First-principles data

Formula	System	Functional	Mean distance to the nearest neighbour [Å]	Height between the outermost atoms [Å]	Distance from a replaced site to the nearest atom of the rest of the film [Å]
Ba1 Ga2 La1 Pd2	(11-20) film, thickness ≈ 9 Å, Pb substituted for the outermost Ga	DFT-PBEsol	2.761	8.038	2.745